First-principles data

[HSE06 on r2SCAN geometries] amorphous InGaZnO4 (cooled at 3 K/ps), O atom (bonded to 2 In and 2 Ga; 3.10 Å from the defect) at an O vacancy (charge +2; the missing O was bonded to 3 In; nearest metals In at 2.3 Å, In at 2.6 Å, In at 2.7 Å, Ga at 2.8 Å and Ga at 3.1 Å) (remark: such values missed their lab check; a learned potential made the glass): NQCC C_Q for ¹⁷O = -2.04 MHz